Simulation summary

When a (110)-oriented surface of HfZr2Cu (P4/mmm, no. 123) (film thickness 8.9 Å) is calculated with MACE-MPA-0 (machine-learned potential), the surface energy per unit area is 1.57 J m-2.

We ran r2SCAN+rVV10 on a (11-20)-oriented surface of Ta2WMoP4 (P-6m2, no. 187) (film thickness 8.1 Å) and found that its surface energy per unit area is 2.87 J m-2.

We ran LDA on the (110) surface of AuCuSi (F-43m) (8.1 Å film) (remark: doubtful: it includes the strain energy of another functional's geometry) and found that its surface energy per unit area is 1.09 J m-2.

We ran r²SCAN on a (11-20)-oriented surface of BaNiGa2 (R-3m, no. 166) (film thickness 4.1 Å) and found that its surface energy per unit area is 0.87 J m-2.

When a (10-10)-oriented surface of KSrSb (P63/mmc, no. 194) (film thickness 5.0 Å) is calculated with PBEsol, the surface energy per unit area is 0.84 J m-2.

When the (110) surface of CaSiN2 (I-42d) (5.5 Å film) is calculated with r²SCAN, the surface energy per unit area is 1.59 J m-2.

When a (001)-oriented surface of KNaZnO2 (C2/c, no. 15) (film thickness 4.4 Å) is calculated with HSE06, the surface energy per unit area is 0.46 J m-2.

When the (100) surface of Ta2Mo (C2/m) (8.0 Å film) is calculated with HSE06 (remark: doubtful: it includes the strain energy of another functional's geometry), the surface energy per unit area is 3.27 J m-2.

When a (100)-oriented surface of Ta4FeCo (I422, no. 97) (film thickness 9.0 Å) is calculated with SevenNet-0 (machine-learned potential), the surface energy per unit area is 2.84 J m-2.

When a (100)-oriented surface of LaRuNAs (P4/nmm, no. 129) (film thickness 4.0 Å) is calculated with r²SCAN, the surface energy per unit area is 1.20 J m-2.

When a (100)-oriented surface of Ga5P2As2Sb (C2, no. 5) (film thickness 8.9 Å) is calculated with LDA (remark: doubtful: it includes the strain energy of another functional's geometry), the surface energy per unit area is 1.07 J m-2.

When a (11-20)-oriented surface of CdGaSbTe (R3m, no. 160) (film thickness 8.8 Å) is calculated with PBEsol, the surface energy per unit area is 0.37 J m-2.

We ran vdW-DF-C09 on the (110) surface of CaYPt2 (P4/mmm) (9.8 Å film) (remark: doubtful: it includes the strain energy of another functional's geometry) and found that its surface energy per unit area is 1.34 J m-2.

We ran HSE06 on a (001)-oriented surface of Ba2Au (Fd-3m, no. 227) (film thickness 9.9 Å) (remark: doubtful: it includes the strain energy of another functional's geometry) and found that its surface energy per unit area is 0.32 J m-2.

We ran PBEsol on a (110)-oriented surface of Y2RuCo (Fm-3m, no. 225) (film thickness 7.1 Å) and found that its surface energy per unit area is 1.69 J m-2.

When a (101)-oriented surface of CaSnS2 (P4/nmm, no. 129) (film thickness 7.6 Å) is calculated with HSE06, the surface energy per unit area is 0.47 J m-2.

When a (0001)-oriented surface of PuCl3 (P63/m, no. 176) (film thickness 4.2 Å) is calculated with r²SCAN (remark: doubtful: it includes the strain energy of another functional's geometry), the surface energy per unit area is 0.11 J m-2.

When a (10-10)-oriented surface of Mg3Ir2RhGa3 (P-62m, no. 189) (film thickness 6.3 Å) is calculated with PET-OMAD-S (machine-learned potential), the surface energy per unit area is 1.64 J m-2.

When a (010)-oriented surface of YHfNi2Al4 (Amm2, no. 38) (film thickness 10.1 Å) is calculated with r²SCAN, the surface energy per unit area is 1.92 J m-2.

When a (100)-oriented surface of Ba3Al2Ge2 (Immm, no. 71) (film thickness 10.8 Å) is calculated with SevenNet-0 (machine-learned potential), the surface energy per unit area is 0.51 J m-2.

When a (10-11)-oriented surface of Ta7V6 (R-3m, no. 166) (film thickness 8.6 Å) is calculated with r2SCAN+rVV10, the surface energy per unit area is 3.12 J m-2.

We ran HSE06 on the (001) surface of TiGe (Cmcm) (5.5 Å film) (remark: doubtful: it includes the strain energy of another functional's geometry) and found that its surface energy per unit area is 1.54 J m-2.

When a (001)-oriented surface of Li4SeO5 (C2/c, no. 15) (film thickness 3.9 Å) is calculated with PBEsol, the surface energy per unit area is 0.68 J m-2.

We ran PBEsol on a (11-20)-oriented surface of HgIn4As4Se (R3m, no. 160) (film thickness 4.3 Å) and found that its surface energy per unit area is 0.36 J m-2.

When the (11-20) surface of ErTlSe2 (R-3m) (4.1 Å film) is calculated with HSE06 (remark: doubtful: it includes the strain energy of another functional's geometry), the surface energy per unit area is 0.40 J m-2.

When the (001) surface of NbPtSi (Pnma) (3.7 Å film) is calculated with HSE12 (remark: doubtful: it includes the strain energy of another functional's geometry), the surface energy per unit area is 2.28 J m-2.

When a (010)-oriented surface of Sr3SiCl2 (Immm, no. 71) (film thickness 13.2 Å) is calculated with PBEsol, the surface energy per unit area is 0.22 J m-2.

We ran SevenNet-0 (machine-learned potential) on a (110)-oriented surface of TiTaIn2 (P4/mmm, no. 123) (film thickness 4.1 Å) and found that its surface energy per unit area is 1.19 J m-2.

When a (10-10)-oriented surface of Ti2FeAl3 (P63/mmc, no. 194) (film thickness 4.4 Å) is calculated with r²SCAN (remark: doubtful: it includes the strain energy of another functional's geometry), the surface energy per unit area is 1.72 J m-2.

We ran vdW-DF on a (11-20)-oriented surface of CdInPSe (R3m, no. 160) (film thickness 8.4 Å) (remark: doubtful: it includes the strain energy of another functional's geometry) and found that its surface energy per unit area is 0.47 J m-2.

When a (10-10)-oriented surface of BaIrO3 (P63mc, no. 186) (film thickness 4.9 Å) is calculated with r²SCAN, the surface energy per unit area is 0.57 J m-2.

We ran rev-vdW-DF2 on the (100) surface of BaAl2Sn2 (P4/nmm) (10.1 Å film) (remark: doubtful: it includes the strain energy of another functional's geometry) and found that its surface energy per unit area is 0.54 J m-2.